DFT results

1. YInO3 [P6_3cm], substitutional Ge impurity at the O site (site 3 of 4), 1 in 18: rMS-RPBEl (remark: doubtful: it includes the strain energy of another functional's geometry) substitutional energy 8.0 eV
2. MgZnSi2P4 [I-4], substitutional In impurity at the Mg site, 1 in 5: r²SCAN substitutional energy 1.8 eV